a shorted capacitor of polar (Pca21) ZrO2 (111) between Ru(0001) electrodes, 6 cation planes thick, hcp Ru strained to fit the film, abrupt single-domain model, polarization counted from cubic fluorite, polarized from bottom to top, with one O vacancy just under cation plane 6 from the bottom (by its place in the cubic fluorite), on a site that is fourfold in the bulk, one per 46 Å², neutral cell, planes counted from the interface that the polarization points away from
functional: r2SCAN+rVV10
remark: not checked against measurements
out-of-plane polar displacement of cations relative to anions in cation layer 1: 0.14 angstrom
out-of-plane polar displacement of cations relative to anions in cation layer 2: 0.16 angstrom
out-of-plane polar displacement of cations relative to anions in cation layer 3: 0.15 angstrom
out-of-plane polar displacement of cations relative to anions in cation layer 4: 0.15 angstrom
out-of-plane polar displacement of cations relative to anions in cation layer 5: 0.13 angstrom
out-of-plane polar displacement of cations relative to anions in cation layer 6: 0.40 angstrom

short-circuited RuO₂(101)/AlN(0001)/RuO₂(101) capacitor with a wurtzite film and O-terminated electrodes, 8 cation planes thick, rutile RuO2 strained to fit the film, single domain, polarized from bottom to top, with one N vacancy in the outermost layer at the top interface, one per 50 Å², neutral cell, planes counted from the interface that the polarization points away from
functional: r2SCAN+rVV10
remark: not checked against measurements; an electrode reconstructed
out-of-plane polar displacement of cations relative to anions in cation layer 1: 1.12 angstrom
out-of-plane polar displacement of cations relative to anions in cation layer 2: 0.55 angstrom
out-of-plane polar displacement of cations relative to anions in cation layer 3: 0.56 angstrom
out-of-plane polar displacement of cations relative to anions in cation layer 4: 0.56 angstrom
out-of-plane polar displacement of cations relative to anions in cation layer 5: 0.56 angstrom
out-of-plane polar displacement of cations relative to anions in cation layer 6: 0.56 angstrom

short-circuited HfN(111)/Al₀.₇₅Y₀.₂₅N(0001)/HfN(111) capacitor with a wurtzite film and N-terminated electrodes, monodomain layer 8 cation planes thick, lower-fraction cation ordered into zigzag chains, abrupt junctions, B1-phase HfN strained to be commensurate with the layer, plane index rising toward the interface P points to
functional: r2SCAN+rVV10
remark: not checked against measurements; an electrode reconstructed
out-of-plane polar displacement of cations relative to anions in cation layer 1: 0.41 angstrom
out-of-plane polar displacement of cations relative to anions in cation layer 2: 0.54 angstrom
out-of-plane polar displacement of cations relative to anions in cation layer 3: 0.56 angstrom
out-of-plane polar displacement of cations relative to anions in cation layer 4: 0.55 angstrom
out-of-plane polar displacement of cations relative to anions in cation layer 5: 0.55 angstrom
out-of-plane polar displacement of cations relative to anions in cation layer 6: 0.56 angstrom

shorted capacitor of tetragonal (P4mm) PbZr0.5Ti0.5O3 (001) between Ru(0001) electrodes, 11 cation planes thick, ending in (Zr,Ti)O2, ordered alloy, hcp Ru strained to fit the film, abrupt single-domain model, planes counted from the interface that the polarization points away from
functional: r2SCAN+rVV10
remark: not checked against measurements
out-of-plane polar displacement of cations relative to anions in cation layer 1: 0.40 angstrom
out-of-plane polar displacement of cations relative to anions in cation layer 2: 0.44 angstrom
out-of-plane polar displacement of cations relative to anions in cation layer 3: 0.35 angstrom
out-of-plane polar displacement of cations relative to anions in cation layer 4: 0.46 angstrom
out-of-plane polar displacement of cations relative to anions in cation layer 5: 0.35 angstrom
out-of-plane polar displacement of cations relative to anions in cation layer 6: 0.46 angstrom

Pt(111)/wz-AlN(0001)/Pt(111) heterostructure under short-circuit conditions, 8 cation planes thick, fcc Pt strained to fit the film, abrupt single-domain model, with 1/3 N added for each outermost cation at its top interface, polarized toward the top interface, planes counted from the interface that the polarization points away from
functional: r2SCAN+rVV10
remark: not checked against measurements; an electrode reconstructed
out-of-plane polar displacement of cations relative to anions in cation layer 1: 0.50 angstrom
out-of-plane polar displacement of cations relative to anions in cation layer 2: 0.58 angstrom
out-of-plane polar displacement of cations relative to anions in cation layer 3: 0.58 angstrom
out-of-plane polar displacement of cations relative to anions in cation layer 4: 0.58 angstrom
out-of-plane polar displacement of cations relative to anions in cation layer 5: 0.58 angstrom
out-of-plane polar displacement of cations relative to anions in cation layer 6: 0.58 angstrom

short-circuited CoSi₂/o-Hf₀.₅Zr₀.₅O₂/CoSi₂ heterostructure (polar Pca2_1 phase, Si-terminated electrodes, all layers (001)-oriented), 8 cation planes thick, ordered alloy, fluorite-type CoSi2 strained to fit the film, abrupt single-domain model, polarization counted from cubic fluorite, with 1 O added for each outermost cation at its top interface, polarized away from the top interface, planes counted from the interface that the polarization points away from
functional: r2SCAN+rVV10
remark: not checked against measurements; the electrode is strained by up to 5.1%
out-of-plane polar displacement of cations relative to anions in cation layer 1: 0.31 angstrom
out-of-plane polar displacement of cations relative to anions in cation layer 2: 0.28 angstrom
out-of-plane polar displacement of cations relative to anions in cation layer 3: 0.29 angstrom
out-of-plane polar displacement of cations relative to anions in cation layer 4: 0.29 angstrom
out-of-plane polar displacement of cations relative to anions in cation layer 5: 0.30 angstrom
out-of-plane polar displacement of cations relative to anions in cation layer 6: 0.30 angstrom

a shorted capacitor of tetragonal (P4mm) PbTiO3 (001) on SrO-ended SrRuO3(001) and under Pd(001), 17 cation planes thick, ending in TiO2, cubic perovskite SrRuO3 and fcc Pd strained to fit the film, abrupt single-domain model, polarized toward the top interface, planes counted from the interface that the polarization points away from
functional: r2SCAN+rVV10
remark: not checked against measurements
out-of-plane polar displacement of cations relative to anions in cation layer 1: 0.17 angstrom
out-of-plane polar displacement of cations relative to anions in cation layer 2: 0.18 angstrom
out-of-plane polar displacement of cations relative to anions in cation layer 3: 0.16 angstrom
out-of-plane polar displacement of cations relative to anions in cation layer 4: 0.18 angstrom
out-of-plane polar displacement of cations relative to anions in cation layer 5: 0.16 angstrom
out-of-plane polar displacement of cations relative to anions in cation layer 6: 0.18 angstrom

short-circuited TiN(111)/Al₀.₆₇Sc₀.₃₃N(0001)/TiN(111) capacitor with a wurtzite film and Ti-terminated electrodes, 8 cation planes thick, ordered alloy with zigzag chains of the rarer cation, rock-salt TiN strained to fit the film, abrupt single-domain model, with Nb in place of the metal of the electrode's first plane at its top interface, polarized away from the top interface, planes counted from the interface that the polarization points away from
functional: r2SCAN+rVV10
remark: not checked against measurements; the electrode is strained by up to 5.6%
out-of-plane polar displacement of cations relative to anions in cation layer 1: 0.61 angstrom
out-of-plane polar displacement of cations relative to anions in cation layer 2: 0.53 angstrom
out-of-plane polar displacement of cations relative to anions in cation layer 3: 0.53 angstrom
out-of-plane polar displacement of cations relative to anions in cation layer 4: 0.54 angstrom
out-of-plane polar displacement of cations relative to anions in cation layer 5: 0.54 angstrom
out-of-plane polar displacement of cations relative to anions in cation layer 6: 0.54 angstrom